Computed values

* V–O bond cleavage in VO(OH)₂-OVO(OH)₂ (a cluster model of V₂O₅) by F⁻ in aqueous solution, 3 further explicit waters, etchant at 1 mol/L, a path on which the metal first binds the new group: r2SCAN-D4/SMD//B3LYP-D4 (remark: this method missed its lab check; the vibrations don't confirm a saddle; the metal has fewer neighbors than in many solids, so may react far more easily than its film; the metal may hold too few waters; ωB97M-V's barriers on metals are below measured ones; forms with a further bridge, which can be much lower, were left out) largest free energy barrier at 25 °C measured from the reactants or any preceding minimum 53.6 kJ/mol, decadic logarithm of the Eyring–Polanyi rate per bond in s⁻¹ at 25 °C with etchant at 1 mol dm⁻³ 3.4
* amorphous In-Zn oxide (In:Zn = 5:1), O atom (of a hydroxyl; neighbours Zn at 2.17 Å (which has 5 O), In at 2.19 Å (5 O), In at 2.34 Å (6 O); H at 0.969 Å; 0.97 Å from the defect) at interstitial H (charge +1; as a hydroxyl; nearest metals Zn at 2.5 Å, In at 2.6 Å, In at 2.6 Å, In at 3.0 Å and Zn at 3.2 Å), 1 eV broadening, energy scale calibrated to ZnO's measured peak: r2SCAN with half a core hole (remark: such values missed their lab check; a learned potential made the glass) leading-edge position of the O K-edge XAS at σ_abs = 0.25 Mb 533.43 eV, centre of gravity of the oxygen K-edge X-ray absorption spectrum over 528–548 eV 539.44 eV, X-ray absorption peak energy Ep (O K edge, 1st of 2 peaks) 536.6 eV, position of the 2nd of 2 oxygen K-edge absorption peaks 540.9 eV
* hydroxylated wurtzite ZnO(0001), with 5.6 bridging OH per nm², surface Zn atom (bonded to 3 O; 1.3 Å below the adsorbate-free surface's top heavy atom) beside reacted AlEt3 (split into C4H10Al (on O) and C2H5 (on Zn)), coverage 0.92 per nm²: PBEsol ΔSCF on r2SCAN+rVV10 geometries (remark: its lab check passed, but had no case like this; the slab has an unscreened polarization field; the slab's own field lowers the top's lines by roughly 0.2 eV against the substrate's; its calibration, in a metal, may not carry over; other products may be lower) Zn 2p3/2 binding energy (referenced to the vacuum level of the adsorbate-free surface, calibrated to one measured line) 1024.49 eV
* β-Si3N4(0001) with 6.0 NH2 and 6.0 NH per nm², after 4.0 exchanges per nm² of NH2 for F, one impact of a neutral 25 eV Ar atom, incident along the normal, on a line that passes 1.43 Å from F 0.2 Å below the top and 1.64 Å from H 0.8 Å below the top, slab at 0 K, at the moment of the greatest force on the projectile: r2SCAN molecular dynamics (remark: one trajectory, not a mean) force acting on the projectile 22.1 eV/Å, instantaneous distance of the projectile from the nearest nitrogen atom 1.80 Å, projectile depth below the topmost host atom (negative if above) 0.18 Å, projectile kinetic energy 6.11 eV